Crystal, Space group, System, Functional, Volume [Å³/atom]
LaW2Ge2C, P4/mmm, -, DFT-PBEsol, 16.6
magnesium cadmium sulfide (MgCd2S3), P3m1, +3.6% isotropic strain within the (0001) plane, DFT-PBEsol, 25.0
Pt-In-Ga compound Pt2InGa, P4/mmm, -, optPBE-vdW, 17.1
calcium strontium sulfide (CaSr3S4), P4/mmm, -, DFT-PBEsol, 25.7
Cl4CsH2K, I422, -, DFT-HSE06, 28.4
tin silicide (SnSi3), Pmmn, uniaxial strain ε = -1.5% along [010], PET-OMat-S (machine-learned potential), 23.6
Co-Ga-Al-Sn compound Co4GaAl2Sn, Pmmm, -, r²SCAN+rVV10, 12.3
As4BGa2In, R3m, -, GFN1-xTB (tight binding), 21.6
copper tin telluride (Cu2SnTe3), Imm2, +0.8% isotropic strain within the (001) plane, DFT-r2SCAN, 28.9
MgZr2O5, Cmcm, -, DFT-r2SCAN, 13.5
actinium rhodium hydride (AcRhH6), R-3m, -3% isotropic strain within the (0001) plane, DFT-HSE06, 9.6
Ge5SSe3Te, R3m, under 1.5 GPa, DFT-PBEsol, 21.6
potassium lithium cadmium oxide (KLiCdO2), P3m1, -, DFT-r2SCAN, 14.6
W5S6Se4, Cm, -, r²SCAN+D3(BJ), 19.1
silver copper aluminum oxide (AgCuAl2O4), P-6m2, -1% isotropic strain within the (0001) plane, DFT-PBEsol, 10.3
Cu3GaS4, I-42m, -, DFT (LDA), 17.2